Q: What does PBE+SOC give for epsilon-HfH2 (I4/mmm)?
A: The near-Fermi-level density of states (DOS, window half-width ≈ 0.2 eV) is 0.168 states/eV per atom.

Q: What does SCAN give for VNbO4 (F222)?
A: The near-Fermi-level density of states (DOS, window half-width ≈ 0.4 eV) is 0.289 states/eV per atom, the spin polarization near the Fermi level is 89.18 % and the largest local magnetic moment (spin contribution) is 1.807 Bohr magnetons.

Q: What does EAM (force field) give for CoAl6 (C2/m) (remark: without LO-TO splitting)?
A: The highest phonon wavenumber at q = 0 (without LO–TO splitting) is 337 cm⁻¹.

Q: What does DFT-PBE give for the (010) surface of CoPdSi2 (P21/m) (9.9 Å film)?
A: The specific surface energy is 1.72 J m⁻².

Task: estimate the DFT-PBEsol result for the (010) PtNiGeSi surface (P21/m) (3.5 Å thin film).
Answer: specific surface energy 1.30 J m⁻²

Task: estimate the DFT-r2SCAN result for Pb substituting for Ga (site 2 of 3) in InGa3O6 (Cm) (16.7% Pb) (remark: doubtful: the moment doesn't fit the electron count, so bands are partly filled on this k-mesh).
Answer: total spin magnetic moment of the cell 0.892 Bohr magnetons and largest local magnetic moment (spin contribution) 0.202 Bohr magnetons

Task: estimate the DFT-PBEsol result for the (001) surface of PtPdZn2 (Cmcm) (6.1 Å film).
Answer: computed Eg 0.00 eV

Q: What does DFT-PBE give for Sn(Bi) in Li2NbBiO6 (R-3) (1 out of 4)?
A: The total spin magnetic moment of the cell is 0.946 Bohr magnetons and the largest local magnetic moment (spin contribution) is 0.064 Bohr magnetons.